Calculated properties

Formula; Case; Functional; Remark; Binding energy of occupied level 1 (counted from the highest, with levels of like energy grouped) [eV]; Binding energy of occupied level 2 (counted from the highest, with levels of like energy grouped) [eV]; Binding energy of occupied level 3 (counted from the highest, with levels of like energy grouped) [eV]; Binding energy of occupied level 4 (counted from the highest, with levels of like energy grouped) [eV]; Binding energy of occupied level 5 (counted from the highest, with levels of like energy grouped) [eV]; Binding energy of occupied level 6 (counted from the highest, with levels of like energy grouped) [eV]
gaseous MoBr(CO)2; name: bromodicarbonylmolybdenum; G0W0@ωB97X-D3(BJ)//ωB97X-D3(BJ); "not checked against measurements; a ground state's spin is unsure"; 8.2; 9.0; 9.3; 9.6; 10.6; 11.1
gaseous HfI(NMe2); name: (dimethylamido)iodohafnium; G0W0@ωB97X-D3(BJ)//ωB97X-D3(BJ); not checked against measurements; 6.6; 9.2; 9.8; 10.7; 12.1; 13.7
gaseous FeH2; name: iron dihydride; G0W0@ωB97X-D3(BJ)//ωB97X-D3(BJ); not checked against measurements; 10.1; 10.3; 11.4; 12.3; 13.1; 14.3
gaseous MoMe3; name: trimethylmolybdenum; G0W0@ωB97X-D3(BJ)//ωB97X-D3(BJ); not checked against measurements; 7.8; 7.9; 9.8; 10.1; 10.2; 10.4